r2SCAN meta-GGA gives the Rh-Cu-Al compound RhCuAl [P3m1] (at 9 GPa) a mean density of states in a window of roughly ±0.2 eV centred on EF of 0.411 states/eV per atom and a mean Fermi velocity ⟨vF⟩ of 6.046 10⁵ m/s.

r2SCAN meta-GGA gives CsKMn2F8 [P4/n] a largest atomic spin magnetic moment of 3.780 μ_B.